PBE+D3(BJ) run on BIn2Sb3 (Imm2, No. 44), +2.4% uniaxial deformation along [001], cell otherwise fixed finished: D(E) averaged from about 0.2 eV below to about 0.2 eV above E_F = 0.088 states/eV per atom, E_strained − E_unstrained = 4.319 meV atom⁻¹, uniaxial stress σ (positive in tension) = 1.942 GPa